Calculated properties

Ga at the Mo position (GaMo) in TaWMo$_2$Se$_8$ in Imm2 (site fraction 1/4) was studied in rVV10, where its ΔE$_{sub}$ equals 3.36 eV. The (010) surface of Ti2NbMo3 in Amm2 (4.4 Å film) was studied in r²SCAN, where its work function φ equals 4.33 eV. Pb at the Si position (PbSi) in PtGaSi in F$\bar{4}$3m (site fraction 1/8) was studied in r²SCAN, where its ΔE$_{sub}$ equals 1.16 eV. Within LAK, CuAl$_6$ in I4/mmm is found to have a DOS near E$_F$ (about ±0.4 eV) of 0.320 states/eV per atom.